{"compound": "Zn2Ba2P2O", "space_group": "C2/m", "method": "HSE06 + SOC", "ni(900 K) [cm^-3]": 3e+15}
{"compound": "Ba2Ca2BiAsO", "space_group": "I4mm", "method": "r2SCAN and r2SCAN+rVV10", "ωLO,max [1/cm]": 344}
{"compound": "MnCa2GeO6", "space_group": "P21/c", "method": "r2SCAN+U", "frequency of the highest phonon mode [1/cm]": 780, "first moment of the normalized phonon density of states [1/cm]": 366, "TD derived from the average phonon frequency [K]": 702, "largest frequency gap in the phonon band structure [1/cm]": 69, "vibrational zero-point energy [meV per atom]": 68.1, "constant-volume specific heat (Cv, 298 K) [J g⁻¹ K⁻¹]": 0.626}
{"compound": "strontium zincate", "space_group": "P3121", "method": "r2SCAN", "r.m.s. amplitude of thermal vibration of Sr along the c-axis at T = 298 K [angstrom]": 0.118, "root-mean-square displacement of strontium perpendicular to the c axis at 298 K [angstrom]": 0.108, "r.m.s. amplitude of thermal vibration of Zn along the c-axis at T = 298 K [angstrom]": 0.094, "root-mean-square displacement of zinc perpendicular to the c axis at 298 K [angstrom]": 0.094, "r.m.s. amplitude of thermal vibration of O along the c-axis at T = 298 K [angstrom]": 0.119, "root-mean-square displacement of oxygen perpendicular to the c axis at 298 K [angstrom]": 0.113}
{"compound": "KPrS2O8", "space_group": "P-1", "method": "r2SCAN", "mean K on-site force constant [N/m]": 48, "mean Pr on-site force constant [N/m]": 186, "mean S on-site force constant [N/m]": 1237, "mean O on-site force constant [N/m]": 361}
{"compound": "ZnBa2AsN", "space_group": "P21/m", "method": "HSE06 + SOC", "ni(900 K) [cm^-3]": 5.3e+16}
{"compound": "Mo3InTe3", "space_group": "P63/m", "method": "r2SCAN + SOC", "remark": "The undoped crystal's own electrons and holes change the coefficient by 10 μV/K or more up to 10²⁰ per cm³ at 300 K, up to 10²⁰ at 600 K and up to 10²⁰ at 900 K, and the second set's often at heavier doping and lower temperature too. Those values, of which some even have their sign reversed, hang on the overlap, and on giving electrons and holes the same relaxation time. r2SCAN can close a real gap", "σ/τ (undoped, 300 K) [×10¹⁸ per Ω m s]": 46, "σ/τ (undoped, 600 K) [×10¹⁸ per Ω m s]": 50, "σ/τ (undoped, 900 K) [×10¹⁸ per Ω m s]": 50}
{"compound": "Y13La3O24", "space_group": "P1", "method": "r2SCAN", "remark": "signs depend on the cell's orientation", "piezoelectric strain tensor component d31 [pC/N]": 0.1, "piezoelectric strain tensor component d32 [pC/N]": -0.1, "piezoelectric strain tensor component d33 [pC/N]": -0.6, "piezoelectric strain tensor component d34 [pC/N]": 0.2, "piezoelectric strain tensor component d35 [pC/N]": 0.1, "piezoelectric strain tensor component d36 [pC/N]": -0.3}
{"compound": "Y3Gd5O12", "space_group": "I212121", "system": "evaluated at temperature T = 600 K", "method": "r2SCAN", "cubic force at classical thermal amplitudes (% of harmonic)": 20, "percentage of the inverse lifetime of heat-carrying phonons due to four-phonon collisions": 4, "percentage of κ_lat carried by phonon coherences": 16}
{"compound": "In2SnS", "space_group": "I-42d", "method": "r2SCAN + SOC", "remark": "The undoped crystal's own electrons and holes change the coefficient by 10 μV/K or more up to 10¹⁹ per cm³ at 300 K, up to 10²⁰ at 600 K and up to 10²⁰ at 900 K, and the second set's often at heavier doping and lower temperature too. Those values, of which some even have their sign reversed, hang on the gap, and on giving electrons and holes the same relaxation time. r2SCAN can close a real gap. HSE06 gives these bands a gap of 0.25 eV", "Seebeck coefficient Sa of the undoped material at 300 K [μV/K]": -58, "Seebeck coefficient Sa of the undoped material at 600 K [μV/K]": -69, "Seebeck coefficient Sa of the undoped material at 900 K [μV/K]": -71, "thermoelectric power of the undoped crystal parallel to the c axis at 300 K [μV/K]": -63, "thermoelectric power of the undoped crystal parallel to the c axis at 600 K [μV/K]": -60, "thermoelectric power of the undoped crystal parallel to the c axis at 900 K [μV/K]": -63}
{"compound": "Hg4Te3Se", "space_group": "Pmn21", "method": "r2SCAN + SOC", "remark": "The undoped crystal's own electrons and holes change the coefficient by 10 μV/K or more up to 10¹⁹ per cm³ at 300 K, up to 10²⁰ at 600 K and up to 10²⁰ at 900 K, and the second set's often at heavier doping and lower temperature too. Those values, of which some even have their sign reversed, hang on the gap, and on giving electrons and holes the same relaxation time. r2SCAN usually makes a gap too narrow. HSE06 gives these bands no gap", "intrinsic S at T = 300 K (DOS scattering model) [μV/K]": -124, "intrinsic S at T = 600 K (DOS scattering model) [μV/K]": -100, "intrinsic S at T = 900 K (DOS scattering model) [μV/K]": -86}
{"compound": "Ba2SeS", "space_group": "Pmmn", "method": "r2SCAN+rVV10", "constant-volume specific heat (Cv, 298 K) [J g⁻¹ K⁻¹]": 0.251}